First-principles data

## α-quartz SiO2 (space group P3221), N on O's site next to interstitial Cu, charge +1, spin 1/2, about C1 symmetry, nucleus: Cu with 1 N at 1.82 Å and 3 O at 1.93 to 2.31 Å, part of the defect and with the most spin
PBEsol on HSE06 geometries results
remark: transition-metal guests' couplings missed their lab check; the orbital term is left out, and may be large
b(⁶³Cu) in A∥ = a + 2b: 178 MHz